Computed values

Compound & Functional & Remark & Result \\
\hline
reaction Mo(C6H6)(CO)3* + O* → Mo(cyclo[CCHCHCHCHCH])(CO)3* + OH* on Mo(110) & harmonic transition-state theory on optB88-vdW//rev-vdW-DF2 & the same calculation in rev-vdW-DF2 missed its lab check on barriers & log10 of the site-normalized forward rate constant in s⁻¹ at unit coverages, 200 °C -10.6; log10 of the site-normalized forward rate constant in s⁻¹ at unit coverages, 300 °C -6.2; log10 of the site-normalized forward rate constant in s⁻¹ at unit coverages, 400 °C -3.1; base-10 logarithm of the per-site reverse rate constant in s⁻¹ at 300 °C and unit coverages 0.3 \\
surface reaction between RuCl(CO)3* and AlH3Cl* giving RuHCl(CO)3* and AlH2Cl* on ruthenium (0001) & harmonic transition-state theory on optB88-vdW//rev-vdW-DF2 & the same calculation in rev-vdW-DF2 missed its lab check on barriers; only an estimate, as no saddle converged & log10 of the site-normalized forward rate constant in s⁻¹ at unit coverages, 200 °C 1.6; log10 of the site-normalized forward rate constant in s⁻¹ at unit coverages, 300 °C 3.7; log10 of the site-normalized forward rate constant in s⁻¹ at unit coverages, 400 °C 5.2 \\